Computed values

infinite-layer CaCuO2, Y_Ca center, 1 in every 8 substituted
functional: DFT (PBE)
substitution energy: -2.2 eV

Cu (space group Fm-3m), Co_Cu center, 1 in every 27 substituted
functional: DFT (PBEsol)
substitution energy: 0.6 eV

Co3Si (space group P63/mmc), Fe_Co center, 1 in every 18 substituted
functional: DFT (PBEsol)
substitution energy: 0.1 eV

Ti4C3N (space group R-3m), Cl_N center, 1 in every 4 substituted
functional: SevenNet-l3i5 (machine-learned potential)
substitution energy: 2.3 eV

Ge3Si3P4As2, S_As center (next to 2 Ge and 1 Si) in a sheet, 1 in every 6 substituted
functional: DFT (PBE)
remark: doubtful: it includes the strain energy of another functional's geometry
substitution energy: 0.5 eV

costibite (CoSbS), Ga_Co center, 1 in every 8 substituted
functional: PET-OMat-S (machine-learned potential)
substitution energy: 1.3 eV

cubic BaSnO3 (space group Pm-3m), Sb substituting for Sn, 1 in 8
functional: DFT (PBEsol)
remark: doubtful: it includes the strain energy of another functional's geometry
substitution energy: 0.9 eV

NbWS4, Sc_Nb center in a sheet, 1 in every 6 substituted
functional: PET-OMat-S (machine-learned potential)
substitution energy: 0.4 eV

Si4Ge3Sn (space group P3m1), Pb_Sn center, 1 in every 4 substituted
functional: r2SCAN meta-GGA
remark: doubtful: it includes the strain energy of another functional's geometry
substitution energy: 0.8 eV

NbWSe2Te2 (space group P3m1), I_Te center (site 1 of 4), 1 in every 12 substituted
functional: PBE+D3(BJ)
substitution energy: 0.5 eV

Mg2Zn2S3Se (space group P3m1), Cl_Se center, biaxially strained by +1.6% in the ordered crystal's own (0001) plane, 1 out of 4
functional: DFT (PBEsol)
substitution energy: 1.2 eV

Cu2ZnSnSe4 (space group I-42m), Ni substituting for Cu, 1 in 8
functional: MACE-MPA-0 (machine-learned potential)
substitution energy: 0.5 eV